DFT results

Task: estimate the DFT-r2SCAN result for MoNV (P3m1, No. 156).
Answer: ρλ figure of merit for basal-plane transport 7.150 10⁻¹⁶ Ω m² and ρλ figure of merit for c-axis transport 5.595 10⁻¹⁶ Ω m²

Q: What does DFT-PBEsol give for GaHf4Zn (I422, No. 97)?
A: The ρλ figure of merit for basal-plane transport is 30.48 10⁻¹⁶ Ω m², the ρλ figure of merit for c-axis transport is 8.601 10⁻¹⁶ Ω m², the Hill-averaged Poisson ratio is 0.299, the longitudinal wave speed cL in a polycrystal is 3.975 km s⁻¹, the S-wave velocity of the polycrystalline material is 2.129 km s⁻¹ and the Debye temperature from elastic constants is 265.8 K.

Task: estimate the OFR2 result for bcc Li (uniaxial strain ε = -2.4% along [001]).
Answer: ρλ figure of merit for basal-plane transport 9.206 10⁻¹⁶ Ω m², ρλ figure of merit for c-axis transport 9.190 10⁻¹⁶ Ω m², E(ε) − E(0) 1.567 meV atom⁻¹ and σ_uniaxial (tensile > 0) -0.807 GPa

Task: estimate the rSCAN result for Pd (Fm-3m) (+1.6% uniaxial strain along [111]).
Answer: ρλ figure of merit for basal-plane transport 4.166 10⁻¹⁶ Ω m², ρλ figure of merit for c-axis transport 5.058 10⁻¹⁶ Ω m², E(ε) − E(0) 1.939 meV atom⁻¹ and σ_uniaxial (tensile > 0) 2.719 GPa

Task: estimate the DFT-r2SCAN result for AgSiZr2 (P4/mmm, No. 123).
Answer: ρλ figure of merit for basal-plane transport 8.977 10⁻¹⁶ Ω m² and ρλ figure of merit for c-axis transport 30.23 10⁻¹⁶ Ω m²

Task: estimate the DFT-PBEsol result for GeLaRh (P4/nmm, No. 129).
Answer: ρλ figure of merit for basal-plane transport 24.80 10⁻¹⁶ Ω m², ρλ figure of merit for c-axis transport 28.01 10⁻¹⁶ Ω m², Hill-averaged Poisson ratio 0.288, longitudinal wave speed cL in a polycrystal 3.844 km s⁻¹, S-wave velocity of the polycrystalline material 2.098 km s⁻¹ and Debye temperature from elastic constants 251.9 K

Task: estimate the DFT-PBEsol result for Mg2AuCu3 (R-3m).
Answer: ρλ figure of merit for basal-plane transport 9.174 10⁻¹⁶ Ω m², ρλ figure of merit for c-axis transport 9.290 10⁻¹⁶ Ω m², Hill-averaged Poisson ratio 0.330, longitudinal wave speed cL in a polycrystal 4.546 km s⁻¹, S-wave velocity of the polycrystalline material 2.292 km s⁻¹ and Debye temperature from elastic constants 310.1 K

Q: What does DFT-r2SCAN give for MgPPt (P-6m2, No. 187) (cell parameters taken from MgNiP)?
A: The ρλ figure of merit for basal-plane transport is 8.305 10⁻¹⁶ Ω m² and the ρλ figure of merit for c-axis transport is 17.46 10⁻¹⁶ Ω m².

Q: What does DFT-PBEsol give for AlGaY (P-6m2, No. 187) (cell parameters taken from YAlSi)?
A: The ρλ figure of merit for basal-plane transport is 12.94 10⁻¹⁶ Ω m².

Task: estimate the DFT-PBEsol result for Ca2P2PdZn (P-6m2, No. 187).
Answer: ρλ figure of merit for basal-plane transport 17.35 10⁻¹⁶ Ω m², ρλ figure of merit for c-axis transport 33.58 10⁻¹⁶ Ω m², Hill-averaged Poisson ratio 0.297, longitudinal wave speed cL in a polycrystal 4.968 km s⁻¹, S-wave velocity of the polycrystalline material 2.670 km s⁻¹ and Debye temperature from elastic constants 329.6 K

Q: What does DFT-PBEsol give for Au3PY (I4mm, No. 107)?
A: The ρλ figure of merit for basal-plane transport is 20.87 10⁻¹⁶ Ω m², the ρλ figure of merit for c-axis transport is 15.71 10⁻¹⁶ Ω m², the Hill-averaged Poisson ratio is 0.425, the longitudinal wave speed cL in a polycrystal is 3.539 km s⁻¹, the S-wave velocity of the polycrystalline material is 1.278 km s⁻¹ and the Debye temperature from elastic constants is 162.0 K.

Q: What does DFT-PBEsol give for Sc2ZrZn (P4/mmm)?
A: The ρλ figure of merit for basal-plane transport is 11.89 10⁻¹⁶ Ω m², the ρλ figure of merit for c-axis transport is 17.52 10⁻¹⁶ Ω m², the Hill-averaged Poisson ratio is 0.273, the longitudinal wave speed cL in a polycrystal is 5.137 km s⁻¹, the S-wave velocity of the polycrystalline material is 2.872 km s⁻¹ and the Debye temperature from elastic constants is 348.7 K.

Q: What does DFT-PBEsol give for MoRh (P-6m2, No. 187)?
A: The ρλ figure of merit for basal-plane transport is 5.898 10⁻¹⁶ Ω m² and the ρλ figure of merit for c-axis transport is 5.712 10⁻¹⁶ Ω m².

Q: What does DFT-r2SCAN give for AgGaSn2 (P4/mmm, No. 123)?
A: The ρλ figure of merit for basal-plane transport is 7.895 10⁻¹⁶ Ω m² and the ρλ figure of merit for c-axis transport is 14.06 10⁻¹⁶ Ω m².

Task: estimate the DFT-r2SCAN result for Al (Fm-3m, No. 225) (uniaxially strained by -3.6% along [111], zero transverse strain).
Answer: ρλ figure of merit for basal-plane transport 5.181 10⁻¹⁶ Ω m² and ρλ figure of merit for c-axis transport 5.786 10⁻¹⁶ Ω m²

Q: What does DFT-PBEsol give for Ca2MgSi3 (R-3m, No. 166)?
A: The ρλ figure of merit for basal-plane transport is 11.65 10⁻¹⁶ Ω m², the ρλ figure of merit for c-axis transport is 34.63 10⁻¹⁶ Ω m², the Hill-averaged Poisson ratio is 0.238, the longitudinal wave speed cL in a polycrystal is 6.478 km s⁻¹, the S-wave velocity of the polycrystalline material is 3.797 km s⁻¹ and the Debye temperature from elastic constants is 466.8 K.